When CdClI [P21/m] is calculated with r2SCAN+D3(BJ), the computed direct band gap is 3.039 eV.
We ran r2SCAN+D3(BJ)-ATM on an In2TeMoO8(0 1 0) slab [Cmmm] (6.9-Å-thick slab) and found that its computed direct band gap is 1.132 eV.
When a CsGeTaS5(0 1 0) slab [P-1] (13.2-Å-thick slab) is calculated with r2SCAN, the computed direct band gap is 1.501 eV.
We ran r2SCAN+SOC on an YSeF(11-20) slab [P63/mmc] (7.9-Å-thick slab) and found that its computed direct band gap is 2.492 eV.